Formula & Space group & System & Method & Result \\
\hline
Cl2HNO4S2 & P21/c & - & r2SCAN+rVV10 & electron effective mass along [010] 1.2 m_0; effective mass of conduction electrons along a direction inclined 4° to the reciprocal lattice vector a* 1.3 m_0; electron m* at 4° relative to the c axis 6.3 m_0 \\
ordered KSe0.5S2.5 & P1 & - & r2SCAN+rVV10 & effective hole mass along a direction tilted 17° from the c axis 1.8 m_0; m* of holes at 19° from the normal to (100) 3.5 m_0; m_h* (18° from b*) 16 m_0 \\
Cl12Np2Tl5 & P1 & 237Np Mössbauer resonance & r2SCAN meta-GGA & site-averaged isomer shift δ_IS (rel. to NpAl2) 13 mm/s \\
Fe4GeO8 & C2/m & - & r2SCAN+U & closest Ge–O contact distance 1.84 Å; closest Fe–O contact distance 1.85 Å \\
C2OSc6 & C2/m & - & r2SCAN meta-GGA & unscreened Drude plasma energy 2.66 eV; smallest principal Drude plasma energy ħω_p 1.34 eV; lowest volume plasmon energy E_p 12.47 eV; plasmonic figure of merit −ε′/ε″ at 633 nm 0.05; solar absorptance α_s (opaque) 55 %; visible light transmittance of a 10 nm film 49 % \\
O6Sr3V2 & P-1 & - & r2SCAN+U & effective electron mass at 12° to the [111] direction 4.2 m_0; electron m* at 22° relative to the c axis 18 m_0 \\
H4IP & P4/nmm & - & r2SCAN meta-GGA & r2SCAN E_g w/o SOC 4.26 eV \\
Cu2PtSc2 & Immm & - & r2SCAN meta-GGA & ω_p 4.33 eV; Fermi-surface rms average of v_F 4.73 ×10⁵ m/s; figure of merit ρ_0λ 13.5 ×10⁻¹⁶ Ω m²; lowest free-carrier plasma energy 3.78 eV; plasma frequency along the direction where it is highest 4.95 eV; ρ_0λ along the best axis 10.2 ×10⁻¹⁶ Ω m² \\